- ScO(OH)·H2O (P2_1, No. 4): r2SCAN+D4 net magnetic moment μ 0.00 μB per atom
- Sn2Hg3Rb2F12 (C2/m, No. 12): r2SCAN+rVV10 with independent particles and HSE06's gap ε∞ (IPA) 3.25, spread of the absorption onset energy E_onset between polarisations 1.24 eV, optical absorption coefficient α at 589 nm 0.00 per μm